First-principles data

GaAs, Ga-vacancy pair (GaAs–VAs), charge +2, spin 1/2, about Cs symmetry, nucleus: As with 4 Ga at 2.43 to 2.46 Å, 4.02 Å from the atom with the most spin, mean of 2 alike
functional: r2SCAN on HSE06 geometries
remark: probably depends on the cell's size; rough, as it's sensitive to the k-mesh
quadrupole coupling eQVzz/h of ⁷⁵As: -11.6 MHz